β-quartz GeO$_{2}$ in P6$_{2}$22 (at 8 GPa) was studied in GGA-PBE, where its m$_{e}$* equals 0.42 mₑ.
tetragonal NaTaSO$_{2}$ in P4/mmm (-1% biaxial strain in the (110) plane) was studied in r²SCAN, where its m$_{e}$* equals 0.30 mₑ.